Computed values

OFR2 gives C15 NbCo2 in Fd-3m an electronic density of states near the Fermi level (within about 0.4 eV) of 1.503 states/eV per atom.
HSEsol predicts that the (110) face of MgNiSi in Pnma (10.1 Å film) has a vacuum work function of 4.32 eV.
hybrid DFT (HSE06) predicts that a neutral vacant Pd site (Va(Pd)) (4-fold site) in YPd3Al2 in P6_3/mmc (36-atom cell) has an electronic density of states near the Fermi level (within about 0.4 eV) of 0.380 states/eV per atom.
hybrid DFT (HSE06) gives the (001) face of NdAsO4 (neodymium(III) arsenate) in I4_1/a (5.7 Å film) a largest atomic spin magnetic moment of 2.896 μ_B.